Computed values

Calculations on TiNbSi2As2 (space group P4mm) with r2SCAN yield an incompressibility of 148 GPa.